Computed values

At the PET-OMat-S (machine-learned potential) level, Ge7Si4C3 [#160] (remark: without LO-TO splitting) shows an ω_max(Γ) of 734 cm^-1.